Simulation summary

trigonal Ge2BiGaS5 [P3m1], at 3 GPa by rev-vdW-DF2 => dilatation ΔV/V -5.553 %
rhombohedral FeCoNi2 [R-3m] by LAK => near-Fermi-level density of states (DOS, window half-width ≈ 0.2 eV) 0.849 states/eV per atom, mean carrier speed at the Fermi energy 3.689 10⁵ m/s, electron spin polarization in an energy window around EF -72.36 %, highest spin moment of any atom 2.859 μB
monoclinic Zr2TiGeO8 [Cm], at 15 GPa by LDA => calculated minimum direct energy gap 3.595 eV
hexagonal Rb3Co2F9 [P6_3/mmc] by PBE+U => heat of formation -2.6 eV/atom